compound; symmetry; theory; remark; electronic thermal conductivity by Wiedemann Franz at 300 K [W/(m K)]; bulk over shear modulus; longitudinal sound speed [km/s]; transverse sound speed [km/s]; mean sound speed [km/s]; Debye temperature [K]; minimum lattice thermal conductivity [W/(m K)]
Pt2PdGa; Fmmm, No. 69; r2SCAN; metallic, and in good metals electrons carry most of the heat; 33; 3.74; 4.24; 1.88; 2.12; 257; 0.74